With r²SCAN+rVV10, we obtain for Re_W–V_Se complex in free-standing monolayer 2H-WSe2 (remark: not checked against measurements) a binding energy (positive if they attract) (between neutral defects) of 0.75 eV.
With ωB97M-V/SMD//B3LYP-D4, we obtain for the second transition state in the aqueous cleavage of the Si-O bond of Si(CH2SiH3)(OH)2-OSiH3 (a cluster model of a low-k film or a silane's monolayer) by F⁻ (3 further explicit waters, etchant at 1 mol/L, associative path; at this point: Si-O breaks) a Si-O Wiberg bond order (bond to the leaving group) of 0.21, an intrinsic atomic orbital charge on the central Si of 1.84 e and an intrinsic atomic orbital charge on the leaving O of -1.03 e.
Calculations on Cu segregated to the Σ17 (530)[001] symmetrical tilt grain boundary in body-centered cubic Mo (substitutional (Mo replaced), solute loading 3.46 atoms per nm²) with r2SCAN yield a shortest Cu-Mo distance of 2.43 Å, a Bader charge of the Cu solute of -0.57 e and an expansion normal to the boundary, relative to the clean one of -0.16 Å.
Calculations on a single W adatom on bare Si(100), with buckled dimers (p(2×2)) (unreacted with the surface) with PBEsol (remark: the same calculation in r2SCAN+rVV10 missed its lab check; may include a change of the surface itself) yield a binding energy against the free atom (positive if bound) of 6.56 eV.
With scalar-relativistic r²SCAN, we obtain for an isolated neutral Li–V atom pair (lowest-energy state found, μ > 0 for V(δ+) polarity) a dipole moment (1.3 Å apart) of -2.76 D, a dipole moment (1.4 Å apart) of -2.16 D, a dipole moment (1.5 Å apart) of -1.66 D, a dipole moment (1.6 Å apart) of -1.27 D, a dipole moment (1.8 Å apart) of -1.85 D and a dipole moment (2 Å apart) of -2.11 D.
With rev-vdW-DF2, we obtain for Ru(tmm) adsorbed on Ru/Si-terminated CsCl-type RuSi(110) (tmm: trimethylenemethane) a net Bader charge on the adsorbate of -0.50 e, a work function change on adsorption (one adsorbate per 0.97 nm²) of -0.63 eV and a highest harmonic wavenumber of the adsorbate of 3089 cm-1.
Calculations on the RuH + F⁺ + 2e⁻ channel in the electron ionization of gas-phase RuHF with r²SCAN-D4//ωB97X-D3(BJ) (remark: not checked against measurements; a ground state's spin is unsure) yield a thermochemical threshold energy at 0 K of 22.06 eV.
Calculations on the etch step (*O)2GeF2 + HF(g) → (*O)GeF3 + *OH (HF breaking the Ge-O back bond; once the site has reacted with 1 HF; Ge in place of the reacting Si atom) on α-cristobalite SiO2(101) surface with 4.9 single silanols/nm² (1.63 nm² surface cell) with HSE06-D3(BJ)//r²SCAN+rVV10 (remark: not checked against measurements) yield an adsorption energy before reaction (negative if bound) of -0.61 eV and a reaction energy (from the separated reactants to the product) of -0.21 eV.